## monoclinic RhTe2 (C2/m, #12)
r2SCAN results
electron occupation of the 4d subshell per rhodium atom: 8.3
occupied Rh 4d band centre relative to EF: -3.08 eV
electron occupation of the 5s subshell per tellurium atom: 1.8
occupied Te 5s band centre relative to EF: -12.01 eV
electron occupation of the 5p subshell per tellurium atom: 4.0
occupied Te 5p band centre relative to EF: -3.83 eV

## triclinic Bi6CdO4(PO4)4 (P-1, #2)
r2SCAN results
electron occupation of the 6s subshell per bismuth atom: 1.8
centroid of the occupied Bi 6s PDOS (E_VBM = 0): -7.84 eV
electron occupation of the 6p subshell per bismuth atom: 1.3
centroid of the occupied Bi 6p PDOS (E_VBM = 0): -3.68 eV
electron occupation of the 4d subshell per cadmium atom: 10
centroid of the occupied Cd 4d PDOS (E_VBM = 0): -6.51 eV

## tetragonal Ta2FeCoRh2Zn2 (P-4m2, #115)
r2SCAN results
electron occupation of the 5d subshell per tantalum atom: 4.1
occupied Ta 5d band centre relative to EF: -3.00 eV
electron occupation of the 3d subshell per iron atom: 7.0
occupied Fe 3d band centre relative to EF: -1.74 eV
electron occupation of the 3d subshell per cobalt atom: 7.9
occupied Co 3d band centre relative to EF: -2.20 eV

## tetragonal La2TiPt3Si4 (P-4m2, #115)
r2SCAN results
electron occupation of the 5d subshell per platinum atom: 8.9
occupied Pt 5d band centre relative to EF: -4.17 eV
electron occupation of the 3p subshell per silicon atom: 2.9
occupied Si 3p band centre relative to EF: -3.42 eV